{"compound": "β-K3AlF6", "space_group": "I4/m", "method": "rev-vdW-DF2", "formation energy [eV per atom]": -3.30, "experiment": "K3AlF6 (I41/a): formation enthalpy -3358.1 kJ/mol"}
{"compound": "defect chalcopyrite HgGa2Se4", "space_group": "I-4", "method": "vdW-DF3-opt2", "formation energy [eV per atom]": -0.47}
{"compound": "tetragonal gadolinium dicarbide", "method": "LAK", "formation energy [eV per atom]": -0.19, "experiment": "formation enthalpy -25 kcal/mol (298 K)"}
{"compound": "full-Heusler Ru₂VSi", "method": "DFT-LDA", "formation energy [eV per atom]": -0.58}
{"compound": "NaCaB5O6(OH)6·5H2O", "space_group": "P-1", "method": "DFT-LDA", "formation energy [eV per atom]": -1.93}
{"compound": "Cs2CuNbSe4", "space_group": "Fddd", "method": "HSEsol", "formation energy [eV per atom]": -1.12}
{"compound": "Pd2HfIn", "space_group": "Fm-3m", "method": "r2SCAN+D3", "formation energy [eV per atom]": -0.75}
{"compound": "stannite Cu2CdSnSe4", "space_group": "I-42m", "method": "optB88-vdW", "formation energy [eV per atom]": -0.36}
{"compound": "FeB-type zirconium monosilicide", "method": "DFT-LDA", "formation energy [eV per atom]": -1.02, "experiment": "formation enthalpy -37 kcal/mol (FeB type, 298 K)"}
{"compound": "NH6AsO4", "space_group": "I-42d", "method": "r2SCAN+rVV10", "formation energy [eV per atom]": -0.96, "experiment": "formation enthalpy -1059.8 kJ/mol (single crystal, 298.15 K)"}
{"compound": "Mo2S3", "space_group": "P21/m", "method": "optB86b-vdW", "formation energy [eV per atom]": -0.80, "experiment": "formation enthalpy -410.2 kJ/mol (298 K)"}
{"compound": "cubic CeIn₃", "space_group": "#221", "method": "vdW-DF3-opt2", "formation energy [eV per atom]": -0.42, "experiment": "formation enthalpy -47.88 kcal/mol (AuCu3 type, 298 K, DTA)"}